InGaZnO$_4$ quenched into the amorphous state at 3 K ps⁻¹, Zn atom (neighbours O at 1.93, 1.98, 2.05 and 2.20 Å; nearest metal Ga at 2.78 Å; 1.87 Å from the defect) at an O vacancy (charge +1; the missing O was bonded to 1 In, 1 Ga and 2 Zn; nearest metals Zn at 1.9 Å, Ga at 2.0 Å, In at 2.5 Å, Zn at 2.9 Å and Ga at 3.7 Å) / HSE06 on r²SCAN geometries (remark: not checked against measurements; a learned potential made the glass; the isotropic part lacks core polarization; this form is never the stable one in HSE06) / Fermi contact term a$_{iso}$ for ⁶⁷Zn: 40.8 MHz / ⁶⁷Zn HFC tensor principal value of least magnitude: 33.3 MHz / ⁶⁷Zn hyperfine tensor eigenvalue of second-largest magnitude: 38.3 MHz / largest-magnitude principal component of the zinc-67 hyperfine interaction: 50.7 MHz